Relaxed structures from a DFT study of interstitial C at the 90° Shockley partial in Ge (Fd-3m)

They can include metastable forms and reference structures, such as a clean host or a free molecule. Learned potentials proposed many of the starting structures, and made any amorphous part.

The defect in the dipole's cell (CGe576), relaxed in r2SCAN:
577
Lattice="19.6782 -19.7375 0.0104 21.9969 19.7375 -0.0297 0 0 16.0607" pbc="T T T"
Ge 20.499 -16.858 0.027
Ge 22.78 -16.023 0.02
Ge 15.731 -13.561 0.025
Ge 22.687 -13.568 0.013
Ge 18.051 -12.735 0.021
Ge 24.965 -12.71 0.006
Ge 11.009 -10.288 0.025
Ge 18.021 -10.267 0.013
Ge 24.93 -10.274 -0.001
Ge 20.343 -9.449 0.007
Ge 20.377 -6.986 0.005
Ge 29.533 -6.295 -0.003
Ge 15.734 -6.155 0.003
Ge 22.702 -6.164 -0.004
Ge 8.611 -6.14 0.015
Ge 36.304 -3.785 0.012
Ge 8.526 -3.665 0.003
Ge 15.837 -3.686 0.001
Ge 22.814 -3.701 -0.006
Ge 3.823 -2.876 0.029
Ge 18.211 -2.876 -0.003
Ge 18.533 -0.424 0.005
Ge 38.27 -0.436 0
Ge 1.127 0.415 0.05
Ge 35.936 0.383 0.011
Ge 35.5 2.834 0.031
Ge 7.673 2.917 -0.003
Ge 21.16 2.871 -0.004
Ge 14.36 3.019 0.013
Ge 23.508 3.701 -0.005
Ge 37.811 3.708 0.013
Ge 16.663 3.766 -0.002
Ge 30.663 6.09 0.02
Ge 16.721 6.203 0.001
Ge 23.614 6.163 -0.004
Ge 33.008 6.945 0.007
Ge 19.027 7.007 -0.005
Ge 25.956 6.972 0.001
Ge 25.984 9.443 0
Ge 19.046 9.455 0.001
Ge 14.452 10.262 0.016
Ge 21.349 10.283 -0.005
Ge 28.315 10.264 0.014
Ge 14.419 12.698 0.048
Ge 21.31 12.74 -0.002
Ge 28.288 12.742 0.001
Ge 16.706 13.514 -0.009
Ge 23.615 13.565 -0.005
Ge 23.517 16.026 -0.003
Ge 18.878 16.838 -0.002
Ge 31.786 -3.151 0.053
Ge 32.128 -0.768 0.149
Ge 3.493 -0.412 0.093
Ge 7.95 0.45 0.077
Ge 30.633 3.582 0.052
Ge 13.927 0.642 0.272
Ge 11.607 0.649 1.305
C 32.933 -0.356 1.768
Ge 11.044 3.001 1.84
Ge 12.198 -6.078 1.947
Ge 12.234 -3.574 1.877
Ge 29.099 -0.505 1.903
Ge 24.375 0.402 1.919
Ge 8.718 7.067 1.935
Ge 17.04 -16.849 2.038
Ge 19.335 -16.013 2.034
Ge 19.234 -13.554 2.025
Ge 26.125 -13.528 1.999
Ge 14.514 -12.777 2.033
Ge 21.536 -12.731 2.018
Ge 14.507 -10.284 2.018
Ge 21.502 -10.272 2.012
Ge 28.379 -10.248 1.976
Ge 16.846 -9.454 2.023
Ge 30.695 -9.492 1.996
Ge 9.84 -9.429 2.033
Ge 23.806 -9.441 2.009
Ge 30.693 -7.071 2.002
Ge 16.879 -6.976 2.022
Ge 23.837 -6.987 2.004
Ge 9.843 -6.92 2.018
Ge 19.225 -6.165 2.014
Ge 26.149 -6.173 1.992
Ge 5.029 -3.686 2.041
Ge 19.334 -3.698 2.014
Ge 26.251 -3.715 1.987
Ge 35.216 -2.95 2.031
Ge 21.685 -2.873 1.998
Ge 28.58 -2.939 2.01
Ge 7.352 -2.825 2.048
Ge 14.68 -2.814 1.985
Ge 34.799 -0.521 1.989
Ge 21.992 -0.419 1.979
Ge 17.496 0.425 2.031
Ge 39.358 0.421 2.007
Ge 4.263 2.887 2.021
Ge 17.722 2.882 2.009
Ge 24.675 2.858 1.985
Ge 27.073 3.638 1.984
Ge 34.185 3.561 2.037
Ge 20.045 3.706 2.004
Ge 6.509 3.768 1.983
Ge 13.274 3.898 1.994
Ge 27.137 6.123 1.994
Ge 34.175 6.074 2.016
Ge 20.148 6.163 2.002
Ge 13.3 6.302 2.005
Ge 29.497 6.926 2.042
Ge 15.608 7.039 2.007
Ge 22.468 6.995 2.001
Ge 29.509 9.431 2.018
Ge 15.608 9.467 2.016
Ge 22.499 9.457 2.004
Ge 17.901 10.283 2.006
Ge 24.821 10.281 2.004
Ge 17.858 12.727 2.009
Ge 24.792 12.748 2.005
Ge 20.145 13.559 2.005
Ge 27.112 13.584 2.008
Ge 20.042 16.011 2.004
Ge 22.322 16.848 2.002
Ge 22.008 19.311 2.014
Ge 32.961 -6.2 2.072
Ge 32.929 -3.746 2.129
Ge 15.181 -0.384 2.081
Ge 4.668 0.436 2.098
Ge 31.741 2.825 2.15
Ge 7.082 -0.354 2.202
Ge 31.44 0.407 2.659
Ge 11.742 -0.355 3.609
Ge 11.129 -2.762 3.912
Ge 25.444 -0.427 3.935
Ge 27.805 0.346 3.854
Ge 9.888 3.852 3.861
Ge 9.873 6.275 3.918
Ge 20.51 -16.849 4.042
Ge 22.789 -16.009 4.038
Ge 15.739 -13.563 4.034
Ge 22.69 -13.559 4.026
Ge 18.057 -12.737 4.032
Ge 24.978 -12.729 4.016
Ge 11.009 -10.288 4.039
Ge 18.027 -10.272 4.025
Ge 24.939 -10.286 4.011
Ge 20.348 -9.453 4.02
Ge 27.232 -9.468 3.991
Ge 13.338 -9.418 4.017
Ge 20.382 -6.991 4.015
Ge 27.236 -7.041 4
Ge 13.353 -6.915 3.99
Ge 29.547 -6.311 4.006
Ge 22.703 -6.162 4.009
Ge 8.681 -6.051 4.036
Ge 15.716 -6.125 4.027
Ge 29.575 -3.908 4.015
Ge 36.321 -3.778 4.042
Ge 22.814 -3.704 3.999
Ge 15.792 -3.644 4.032
Ge 8.667 -3.53 4.028
Ge 3.794 -2.884 4.038
Ge 18.187 -2.86 4.022
Ge 25.141 -2.88 3.988
Ge 3.47 -0.42 4.046
Ge 38.239 -0.429 4.001
Ge 1.141 0.425 4.026
Ge 20.883 0.417 4.016
Ge 35.882 0.407 3.978
Ge 28.197 2.801 4.024
Ge 14.296 2.908 3.977
Ge 21.173 2.872 4.005
Ge 35.509 2.86 4.025
Ge 7.622 3.015 4.017
Ge 16.608 3.713 4.011
Ge 23.523 3.698 3.99
Ge 37.825 3.71 4.011
Ge 16.699 6.166 4.012
Ge 23.625 6.166 4
Ge 33.005 6.944 4.027
Ge 19.01 6.984 4.007
Ge 25.971 6.979 3.997
Ge 12.161 7.068 4.01
Ge 19.036 9.436 4.008
Ge 12.153 9.486 4.014
Ge 26.003 9.461 4.004
Ge 14.458 10.264 4.023
Ge 21.338 10.271 4.011
Ge 28.339 10.301 4.015
Ge 14.434 12.692 4.042
Ge 21.301 12.729 4.011
Ge 28.335 12.797 4.009
Ge 16.716 13.521 4.031
Ge 23.604 13.555 4.01
Ge 23.498 16.013 4.008
Ge 18.89 16.845 4.016
Ge 18.509 -0.408 4.076
Ge 14.038 0.447 4.061
Ge 30.648 6.116 4.098
Ge 31.787 -2.972 4.175
Ge 30.613 3.623 4.168
Ge 8.049 0.627 4.305
Ge 31.21 -0.658 4.9
Ge 10.359 0.64 5.344
Ge 28.887 -0.649 5.79
Ge 10.923 2.981 5.87
Ge 19.227 -13.563 6.043
Ge 26.123 -13.512 6.038
Ge 14.559 -12.73 6.041
Ge 21.531 -12.74 6.037
Ge 14.53 -10.253 6.022
Ge 21.492 -10.283 6.03
Ge 28.385 -10.261 5.994
Ge 23.795 -9.459 6.019
Ge 30.686 -9.466 6.029
Ge 9.836 -9.433 6.046
Ge 16.863 -9.44 6.03
Ge 16.893 -6.971 6.023
Ge 23.814 -7.012 6.018
Ge 30.683 -7.046 6.034
Ge 9.842 -6.929 6.041
Ge 19.235 -6.162 6.02
Ge 26.119 -6.209 6.007
Ge 12.192 -6.085 6.014
Ge 26.175 -3.775 6.008
Ge 5.01 -3.707 6.035
Ge 19.347 -3.701 6.015
Ge 12.221 -3.582 5.987
Ge 28.475 -3.033 5.992
Ge 21.697 -2.871 6.006
Ge 35.177 -2.919 6.035
Ge 7.313 -2.82 6.025
Ge 22.012 -0.421 6.003
Ge 34.92 -0.445 6.021
Ge 24.357 0.418 5.962
Ge 39.387 0.419 5.997
Ge 4.269 2.9 6.035
Ge 17.71 2.874 6.02
Ge 24.644 2.873 6.007
Ge 13.234 3.74 5.994
Ge 20.043 3.698 6.01
Ge 27.016 3.676 6.001
Ge 6.519 3.792 6.045
Ge 13.269 6.185 6
Ge 20.145 6.16 6.014
Ge 27.116 6.152 6.012
Ge 34.234 6.162 6.033
Ge 8.732 7.044 5.953
Ge 15.573 6.994 6.017
Ge 22.47 6.983 6.01
Ge 15.591 9.437 6.026
Ge 22.498 9.446 6.015
Ge 29.493 9.471 6.038
Ge 17.896 10.244 6.019
Ge 24.82 10.266 6.014
Ge 17.868 12.685 6.02
Ge 24.786 12.734 6.014
Ge 20.146 13.553 6.02
Ge 27.103 13.566 6.016
Ge 20.054 16.011 6.02
Ge 22.335 16.851 6.02
Ge 22.058 19.322 6.016
Ge 17.025 -16.857 6.054
Ge 19.326 -16.022 6.051
Ge 32.979 -6.262 6.07
Ge 32.957 -3.839 6.117
Ge 14.635 -2.812 6.065
Ge 6.8 -0.383 6.135
Ge 4.496 0.432 6.079
Ge 17.329 0.43 6.087
Ge 34.323 3.689 6.056
Ge 29.46 6.988 6.061
Ge 14.901 -0.345 6.199
Ge 32.002 2.821 6.153
Ge 32.652 0.414 6.501
Ge 10.227 -0.388 7.623
Ge 27.879 0.356 7.839
Ge 10.85 -2.8 7.919
Ge 25.483 -0.431 7.943
Ge 9.89 3.839 7.911
Ge 22.696 -13.558 8.044
Ge 24.975 -12.694 8.037
Ge 18.021 -10.267 8.044
Ge 24.947 -10.252 8.03
Ge 13.345 -9.448 8.031
Ge 20.343 -9.449 8.038
Ge 27.249 -9.436 8.001
Ge 13.377 -6.96 8.005
Ge 20.372 -6.986 8.035
Ge 27.268 -6.997 8.014
Ge 15.733 -6.155 8.032
Ge 22.695 -6.164 8.026
Ge 29.576 -6.198 8.034
Ge 8.609 -6.137 8.046
Ge 29.612 -3.752 8.035
Ge 36.324 -3.797 8.017
Ge 8.525 -3.663 8.034
Ge 15.836 -3.685 8.029
Ge 22.798 -3.703 8.024
Ge 18.21 -2.876 8.023
Ge 25.127 -2.88 8.009
Ge 18.537 -0.424 8.027
Ge 38.344 -0.435 8.023
Ge 20.877 0.417 7.998
Ge 36.039 0.378 8.002
Ge 28.201 2.818 7.979
Ge 7.672 2.917 8.028
Ge 21.158 2.87 8.022
Ge 14.362 3.017 8.041
Ge 23.504 3.699 8.017
Ge 37.83 3.71 8.046
Ge 16.665 3.765 8.025
Ge 30.646 6.104 8.045
Ge 16.723 6.202 8.025
Ge 23.612 6.162 8.023
Ge 9.866 6.26 7.961
Ge 32.997 6.947 8.034
Ge 12.165 7.031 8.002
Ge 19.03 7.003 8.025
Ge 25.954 6.97 8.024
Ge 25.982 9.443 8.027
Ge 12.16 9.45 8.006
Ge 19.048 9.451 8.031
Ge 14.46 10.249 8.039
Ge 21.351 10.28 8.024
Ge 28.31 10.275 8.045
Ge 21.312 12.737 8.027
Ge 28.284 12.75 8.033
Ge 16.72 13.505 8.018
Ge 23.617 13.563 8.026
Ge 23.518 16.023 8.029
Ge 18.895 16.834 8.027
Ge 20.507 -16.853 8.06
Ge 22.787 -16.016 8.052
Ge 15.736 -13.561 8.055
Ge 18.055 -12.734 8.052
Ge 11.006 -10.286 8.056
Ge 3.824 -2.876 8.061
Ge 3.5 -0.412 8.13
Ge 1.14 0.418 8.091
Ge 7.948 0.449 8.108
Ge 35.529 2.822 8.061
Ge 30.614 3.602 8.067
Ge 14.435 12.679 8.065
Ge 31.923 -2.982 8.156
Ge 13.931 0.64 8.302
Ge 32.505 -0.649 8.728
Ge 11.61 0.647 9.334
Ge 34.786 -0.638 9.825
Ge 12.235 -3.572 9.907
Ge 28.757 -0.453 9.943
Ge 11.046 2.998 9.869
Ge 26.123 -13.53 10.029
Ge 21.536 -12.732 10.049
Ge 14.5 -10.295 10.047
Ge 21.5 -10.275 10.041
Ge 28.375 -10.256 10.004
Ge 30.689 -9.507 10.021
Ge 23.803 -9.442 10.038
Ge 30.681 -7.09 10.021
Ge 23.828 -6.991 10.032
Ge 9.842 -6.918 10.048
Ge 19.217 -6.169 10.044
Ge 26.138 -6.175 10.02
Ge 12.198 -6.077 9.977
Ge 19.322 -3.701 10.044
Ge 26.225 -3.722 10.016
Ge 35.222 -3.029 10.048
Ge 21.669 -2.875 10.028
Ge 28.535 -2.919 10.042
Ge 14.682 -2.813 10.016
Ge 21.962 -0.42 10.014
Ge 24.326 0.41 9.959
Ge 17.724 2.883 10.039
Ge 24.655 2.862 10.017
Ge 34.169 3.53 10.049
Ge 27.048 3.65 10.013
Ge 20.047 3.703 10.035
Ge 6.508 3.766 10.014
Ge 13.276 3.893 10.022
Ge 27.127 6.132 10.026
Ge 34.157 6.055 10.036
Ge 20.149 6.16 10.034
Ge 13.302 6.297 10.033
Ge 15.612 7.029 10.035
Ge 22.469 6.991 10.032
Ge 8.715 7.061 9.963
Ge 29.504 9.44 10.047
Ge 15.614 9.454 10.042
Ge 22.499 9.454 10.036
Ge 17.904 10.278 10.037
Ge 24.821 10.277 10.035
Ge 17.862 12.723 10.041
Ge 24.792 12.745 10.038
Ge 20.149 13.554 10.037
Ge 27.111 13.585 10.042
Ge 20.044 16.005 10.037
Ge 22.324 16.846 10.037
Ge 17.047 -16.854 10.071
Ge 19.341 -16.014 10.068
Ge 19.234 -13.557 10.056
Ge 14.503 -12.793 10.059
Ge 16.839 -9.462 10.053
Ge 9.837 -9.426 10.063
Ge 16.873 -6.982 10.052
Ge 32.97 -6.302 10.108
Ge 32.961 -3.884 10.146
Ge 5.028 -3.685 10.075
Ge 7.352 -2.825 10.08
Ge 15.189 -0.383 10.111
Ge 4.668 0.435 10.136
Ge 17.507 0.425 10.061
Ge 39.364 0.418 10.053
Ge 31.698 2.773 10.135
Ge 4.263 2.886 10.054
Ge 29.485 6.938 10.066
Ge 22.015 19.309 10.056
Ge 7.083 -0.355 10.236
Ge 31.037 0.369 10.337
Ge 11.746 -0.355 11.639
Ge 11.131 -2.762 11.942
Ge 35.752 0.34 11.928
Ge 27.659 0.375 11.95
Ge 9.888 3.848 11.89
Ge 9.873 6.269 11.946
Ge 24.974 -12.734 12.046
Ge 24.933 -10.291 12.04
Ge 20.339 -9.462 12.049
Ge 27.226 -9.477 12.019
Ge 13.334 -9.423 12.045
Ge 27.224 -7.05 12.024
Ge 20.371 -7 12.044
Ge 13.351 -6.919 12.02
Ge 29.535 -6.327 12.021
Ge 22.69 -6.17 12.037
Ge 29.557 -3.922 12.019
Ge 22.79 -3.712 12.029
Ge 25.108 -2.888 12.016
Ge 25.346 -0.431 11.999
Ge 38.172 -0.441 12.008
Ge 35.481 2.82 12.034
Ge 14.298 2.908 12.008
Ge 21.171 2.871 12.042
Ge 7.622 3.012 12.047
Ge 16.61 3.712 12.044
Ge 23.52 3.698 12.031
Ge 37.805 3.682 12.035
Ge 16.7 6.165 12.045
Ge 23.625 6.166 12.037
Ge 32.997 6.935 12.05
Ge 19.01 6.983 12.04
Ge 25.97 6.979 12.035
Ge 12.162 7.059 12.036
Ge 19.035 9.435 12.042
Ge 12.153 9.474 12.037
Ge 26.002 9.46 12.039
Ge 21.338 10.269 12.044
Ge 28.339 10.299 12.049
Ge 21.301 12.727 12.046
Ge 28.336 12.796 12.042
Ge 23.604 13.553 12.043
Ge 23.497 16.011 12.043
Ge 18.89 16.844 12.047
Ge 20.508 -16.852 12.076
Ge 22.787 -16.012 12.07
Ge 15.723 -13.584 12.061
Ge 22.687 -13.562 12.057
Ge 18.045 -12.752 12.06
Ge 11.005 -10.294 12.064
Ge 18.018 -10.284 12.055
Ge 8.681 -6.051 12.068
Ge 15.714 -6.127 12.058
Ge 36.321 -3.778 12.088
Ge 15.79 -3.645 12.064
Ge 8.668 -3.53 12.059
Ge 31.789 -3.032 12.138
Ge 3.793 -2.885 12.072
Ge 18.185 -2.861 12.056
Ge 3.466 -0.422 12.084
Ge 18.509 -0.408 12.115
Ge 1.135 0.422 12.07
Ge 14.043 0.446 12.091
Ge 20.884 0.416 12.065
Ge 28.155 2.81 12.057
Ge 30.639 6.101 12.104
Ge 14.467 10.227 12.057
Ge 14.45 12.644 12.08
Ge 16.714 13.517 12.061
Ge 30.587 3.602 12.157
Ge 8.052 0.625 12.336
Ge 31.198 -0.675 12.554
Ge 10.363 0.639 13.375
Ge 28.939 -0.666 13.734
Ge 10.924 2.981 13.901
Ge 28.378 -10.273 14.021
Ge 23.79 -9.465 14.048
Ge 30.668 -7.073 14.049
Ge 23.808 -7.017 14.044
Ge 26.112 -6.216 14.031
Ge 12.192 -6.087 14.044
Ge 26.164 -3.777 14.022
Ge 19.345 -3.703 14.05
Ge 12.221 -3.584 14.018
Ge 28.465 -3.043 13.992
Ge 21.694 -2.874 14.046
Ge 24.352 0.417 14.047
Ge 39.318 0.406 14.027
Ge 24.645 2.872 14.049
Ge 13.235 3.741 14.025
Ge 20.042 3.698 14.046
Ge 13.268 6.186 14.032
Ge 20.145 6.16 14.048
Ge 8.729 7.035 13.98
Ge 22.469 6.984 14.045
Ge 22.498 9.447 14.048
Ge 24.82 10.266 14.048
Ge 24.787 12.733 14.047
Ge 27.104 13.564 14.048
Ge 22.017 19.319 14.044
Ge 17.006 -16.864 14.084
Ge 19.312 -16.031 14.08
Ge 19.218 -13.57 14.073
Ge 26.119 -13.518 14.068
Ge 14.555 -12.734 14.068
Ge 21.523 -12.746 14.066
Ge 14.528 -10.256 14.051
Ge 21.487 -10.289 14.059
Ge 30.68 -9.487 14.051
Ge 9.838 -9.439 14.075
Ge 16.861 -9.443 14.06
Ge 16.892 -6.974 14.054
Ge 9.843 -6.933 14.07
Ge 32.969 -6.306 14.085
Ge 19.234 -6.165 14.052
Ge 32.93 -3.89 14.095
Ge 5.012 -3.708 14.067
Ge 35.144 -2.943 14.08
Ge 7.314 -2.821 14.056
Ge 14.635 -2.812 14.097
Ge 34.858 -0.475 14.063
Ge 22.008 -0.423 14.064
Ge 4.499 0.431 14.11
Ge 17.327 0.431 14.123
Ge 4.268 2.897 14.066
Ge 17.709 2.875 14.055
Ge 31.978 2.869 14.132
Ge 27.017 3.679 14.053
Ge 34.318 3.687 14.071
Ge 6.519 3.787 14.075
Ge 27.117 6.152 14.054
Ge 34.23 6.16 14.055
Ge 15.574 6.99 14.054
Ge 29.469 6.966 14.09
Ge 15.591 9.431 14.071
Ge 29.498 9.455 14.065
Ge 17.893 10.248 14.051
Ge 17.861 12.692 14.057
Ge 20.141 13.556 14.053
Ge 20.047 16.014 14.057
Ge 22.329 16.852 14.052
Ge 6.803 -0.384 14.165
Ge 14.9 -0.345 14.232
Ge 32.542 0.449 14.17
Ge 10.229 -0.389 15.654
Ge 10.85 -2.801 15.949
Ge 28.049 0.316 15.886
Ge 9.89 3.84 15.942
Ge 27.228 -9.472 16.03
Ge 13.378 -6.96 16.035
Ge 27.228 -7.045 16.04
Ge 29.502 -3.883 16.034
Ge 25.149 -2.878 16.039
Ge 25.584 -0.439 15.985
Ge 20.871 0.418 16.044
Ge 28.231 2.796 16.012
Ge 9.865 6.261 15.992
Ge 12.164 7.034 16.034
Ge 12.156 9.455 16.039
Ge 13.347 -9.447 16.061
